DFT results

HISS+SOC run on VMo7 in P4/mmm finished: cell volume per atom = 15.0 A^3/atom
PET-MAD-S 1.6 (machine-learned potential) run on Li2RaPbSe4 in I-42m finished: cell volume per atom = 29.6 A^3/atom